We ran r2SCAN with HSE06 band edges on interstitial W in Tb3WO6(BO3) (P63) (in the growth that favours it most) (remark: further charges may be stable) and found that its defect formation energy at the valence band maximum (q = +6) is -12.24 eV, its defect formation energy at the valence band maximum (q = +5) is -10.44 eV, its defect formation energy at the valence band maximum (q = +4) is -8.52 eV, its defect formation energy at the valence band maximum (q = +3) is -5.51 eV, its defect formation energy at the valence band maximum (q = +2) is -2.07 eV and its defect formation energy at the valence band maximum (q = +1) is 1.97 eV. We ran r2SCAN+rVV10 with HSE06 band edges on a native cadmium interstitial in tetragonal Cd3 Mg2 Se5 (I$\bar{4}$m2) (in the growth regime where the defect forms most readily) (remark: further charges may be stable) and found that its defect formation energy at the valence band maximum (q = +2) is -1.56 eV, its defect formation energy at the valence band maximum (q = +1) is 0.56 eV and its defect formation energy at the valence band maximum (q = 0) is 2.78 eV. When a niobium dopant on a tungsten site in monoclinic Ba1 O9 Te1 W2 (P2$_1$) (2a site, fractional coordinates 0.28, 0.52, 0.26, growth limit where the defect forms most readily) is calculated with r2SCAN with HSE06 band edges, the defect formation energy at the valence band maximum (q = 0) is 2.00 eV and the defect formation energy at the valence band maximum (q = -1) is 3.20 eV. When Mn on Bi's site in Ba2LaBiO6 (C2/m) (in the growth that favours it most) is calculated with r2SCAN with HSE06 band edges (remark: further charges may be stable), the defect formation energy at the valence band maximum (q = +3) is -0.45 eV, the defect formation energy at the valence band maximum (q = +2) is 0.02 eV, the defect formation energy at the valence band maximum (q = +1) is 0.88 eV, the defect formation energy at the valence band maximum (q = 0) is 1.99 eV and the defect formation energy at the valence band maximum (q = -1) is 3.17 eV.